| compound | symmetry | system | method | remark | substitution energy [eV] |
|---|---|---|---|---|---|
| S4TaW | - | point defect Nb_Ta in a sheet, 1-in-6 replacement | DFT (PBE) | doubtful: it includes the strain energy of another functional's geometry | 0.1 |
| B1 PbTe | - | point defect P_Te, 1-in-16 replacement | SevenNet-l3i5 (machine-learned potential) | - | 1.1 |
| α-AlF3 | - | point defect Cd_Al, 1-in-8 replacement | DFT (PBEsol) | - | 9.4 |
| GaAlInP3 | P3m1 | Zn substituting for Al, 1 in 4 | r2SCAN meta-GGA | - | 1.5 |
| C5Si4Ta | #156 | point defect N_C (site 3 of 5), 1-in-20 replacement | PET-OMAD-S (machine-learned potential) | - | -1.8 |
| S3SeSnTi | #156 | point defect Bi_Sn, 1-in-4 replacement | PBE+rVV10L | doubtful: it includes the strain energy of another functional's geometry | 1.3 |
| α-Ge3N4 | - | point defect C_N (site 3 of 4), 1-in-16 replacement | MACE-MPA-0 (machine-learned potential) | - | 2.3 |
| W2Mo2Te5SSe2 | Cm | As substituting for Te (site 4 of 5), 1 in 10 | r²SCAN+rVV10 | - | 0.6 |
| Al2Pt | #139 | point defect Pd_Pt, biaxial ε_∥ = +1% on (001), doping level 1/8 | DFT (PBE) | doubtful: it includes the strain energy of another functional's geometry | 0.9 |
| Al3Ga2InN6 | #1 | point defect Pb_Ga (site 2 of 2), 1-in-4 replacement | LAK | doubtful: it includes the strain energy of another functional's geometry | 5.1 |
| Al2B3N5 | Cm | Ge substituting for Al (site 1 of 2), 1 in 6 | SevenNet-l3i5+D3(BJ) (machine-learned potential) | - | 2.9 |
| spinel Al2CdO4 | - | point defect Ga_Cd, 1-in-8 replacement | DFT-LDA | doubtful: it includes the strain energy of another functional's geometry | -0.3 |
| Ge2SiSn | #156 | point defect Al_Sn, 1-in-9 replacement | DFT-LDA | doubtful: it includes the strain energy of another functional's geometry | 0.0 |
| Al2As5Ga4Sb | #6 | point defect Ge_Sb, 1-in-4 replacement | DFT (PBEsol) | doubtful | 0.5 |
| GaAlAs2 | P3m1 | Zn substituting for Ga (site 3 of 3), 1 in 9 | MACE-MPA-0+D3(BJ) (machine-learned potential) | - | 0.8 |
| tetragonal Si2W | #139 | point defect In_Si, 1-in-18 replacement | DFT (PBE) | - | 2.4 |
| PbS | #139 | point defect Cl_S, biaxial ε_∥ = -0.5% on (001), doping level 1/16 | MACE-MPA-0 (machine-learned potential) | - | -0.6 |
| Ga2SeS | P3m1 | Ge substituting for Ga (site 4 of 4), 1 in 16 | PBE+D3(BJ) | - | 1.7 |
| N3Sc2Y | #12 | point defect C_N (site 3 of 4), 1-in-12 replacement | DFT (PBE) | - | 3.7 |
| InAl5Sb6 | P2 | Zn substituting for Al (site 3 of 3), 1 in 10 | MACE-MPA-0 (machine-learned potential) | - | 0.2 |
| cubic BaO3Sn | #221 | point defect Rb_Ba, 1-in-7 replacement | DFT (PBEsol) | - | 4.7 |
| Ga2MgO4 | #141 | point defect Li_Mg, 1-in-4 replacement | SevenNet-0 (machine-learned potential) | - | 2.9 |
| 1T-ZrTe2 | P-3m1 | Sb substituting for Te, 1 in 18 | DFT-LDA | doubtful: it includes the strain energy of another functional's geometry | 1.1 |
| AgIn2LiTe4 | #82 | point defect Na_Li, 1-in-4 replacement | DFT (PBEsol) | - | 0.4 |
| C11b Cr2Al | I4/mmm | Sn substituting for Al, 1 in 9 | DFT (PBEsol) | doubtful: it includes the strain energy of another functional's geometry | 1.0 |
| 4H-CdI2 | - | point defect S_I (site 1 of 2), 1-in-16 replacement | PBE+D3(BJ) | - | 1.9 |
| cubic BaO3Zr | - | point defect Rb_Ba, 1-in-8 replacement | DFT (PBEsol) | - | 4.3 |
| WO3 | P4/nmm | Nb substituting for W, under -1% of biaxial strain in the (001) plane, 1 in 8 | PET-OMAD-S (machine-learned potential) | - | -0.1 |
| CdI2-type Br2Mg | #164 | point defect Te_Br, biaxial ε_∥ = -0.5% on (0001), doping level 1/18 | DFT-LDA | doubtful: it includes the strain energy of another functional's geometry | 3.5 |
| C2NbTa | #187 | point defect Bi_Ta, 1-in-8 replacement | PW91 | doubtful: it includes the strain energy of another functional's geometry | 6.2 |
| CdS3Sn | #155 | point defect Sb_Sn, 1-in-6 replacement | DFT (PBE) | doubtful: it includes the strain energy of another functional's geometry | 0.8 |
| Sn3GeO8 | Immm | Bi substituting for Sn (site 2 of 2), 1 in 6 | PBE+D3(BJ) | doubtful: it includes the strain energy of another functional's geometry | 2.8 |